Computed values

compound; symmetry; method; remark; enthalpy of formation [eV per atom]
Ba2MgZnAs4; I-4m2, no. 119; HSE06; doubtful: it includes the strain energy of another functional's geometry; -0.89